When SrMnTeO6 [P312, #149] is calculated with r2SCAN+U, the volume per atom is 13.5 Å³/atom.
When Mg2NiZn [C2/m, #12] is calculated with r2SCAN, the ΔEf is -0.11 eV atom⁻¹.
When BaOs2Ge2 [I4/mmm, #139] is calculated with r2SCAN, the magnetization M is 0.00 Bohr magnetons per atom.
We ran PBE on CrPdAs [P4/nmm, #129] and found that its maximum local moment m_max is 2.88 μ_B, its saturation magnetisation μ_0M_s is 0.75 T, its absolute spin polarisation at the Fermi level is 47 % and its magnetic energy difference ΔE = E_other − EFM (lowest-energy other order) is 88 meV per magnetic atom.
When YCo13 [Fm-3c, #226] (double counting: fixed, kelvin: 1200) is calculated with PBEsol+DMFT at 1200 K with a fixed double counting, the magnetic-ion contribution to the states at the poorer edge of the DMFT gap (0 if there is no gap or a wide band sets it) is 0.0 %.
When VRe2O8 [P-3m1, #164] is calculated with r2SCAN+rVV10, the volume per atom is 15.0 Å³/atom.
We ran r2SCAN on SrMgMn2Ge2 [P4/nmm, #129] and found that its calculated VBM–CBM gap is 0.10 eV.
When ThUP2 [R-3m, #166] is calculated with PBE, the magnetization M is 0.00 Bohr magnetons per atom.
When Fe2TeO6 [P4_2/mnm, #136] is calculated with PBE, the volumetric mass density is 5.57 g/cm³, the E_hull (compound itself excluded from the hull) is 45 meV/atom and the E_coh per atom is 4.53 eV atom⁻¹.
When antiperovskite Mn3IrN is calculated with r2SCAN, the volumetric mass density is 10.15 g/cm³, the E_hull (compound itself excluded from the hull) is -1 meV/atom, the E_coh per atom is 4.83 eV atom⁻¹ and the DOS(EF) is 0.31 per eV per atom.
When LiSc5S8 [C2/m, #12] is calculated with r2SCAN, the mass fraction released as S in the first step is 4.6 %.
We ran r2SCAN+U+rVV10 on Mn2O(SeO3)2 [C2, #5] and found that its volumetric mass density is 3.86 g/cm³.
We ran HSE06, on r2SCAN's cells on tetragonal TlTcO4 and found that its HSE06 hydrostatic gap deformation potential ∂Eg/∂ln V is 7.35 eV and its rate of change of the HSE06 band gap with pressure is -290.6 meV per GPa.
When LiMgF3 [R3c, #161] is calculated with r2SCAN0, the magnetization M is 0.00 Bohr magnetons per atom.
When cubic MoO3 is calculated with r2SCAN+U, the bulk elastic modulus is 232 GPa.
When Ca3GdSb3 [P2_13, #198] is calculated with r2SCAN, the ΔEf is -1.27 eV atom⁻¹.
We ran PBE on FeS4 [P2_1/c, #14] and found that its magnetization M is 0.00 Bohr magnetons per atom.
We ran PBE on SrLuF5 [C2/c] and found that its magnetization M is 0.00 Bohr magnetons per atom.
We ran r2SCAN+rVV10 on SrIBr [P3m1, #156] and found that its ΔEf is -2.14 eV atom⁻¹.
We ran r2SCAN+rVV10 on Ba2CrSbO6 [Fm-3m, #225] and found that its volumetric mass density is 6.97 g/cm³, its E_hull (compound itself excluded from the hull) is -32 meV/atom and its E_coh per atom is 5.41 eV atom⁻¹.
We ran r2SCAN on Li6GaSi [R3m, #160] and found that its ΔEf is -0.22 eV atom⁻¹.
When Sr2MnFeO6 [Fm-3m, #225] is calculated with r2SCAN, the volume per atom is 11.2 Å³/atom.
We ran r2SCAN on Fe2MoO4 [Pma2, #28] and found that its maximum local moment m_max is 3.45 μ_B, its saturation magnetisation μ_0M_s is 0.02 T and its absolute spin polarisation at the Fermi level is 57 %. Experiment gives Fe2MoO4 (inverse spinel, Fd-3m) a saturation moment per atom of 0.0257 μB (0 K).
We ran PBE on KMoF4 [Immm, #71] and found that its maximum local moment m_max is 0.83 μ_B, its saturation magnetisation μ_0M_s is 0.00 T and its magnetic energy difference ΔE = E_other − EFM (lowest-energy other order) is -557 meV per magnetic atom.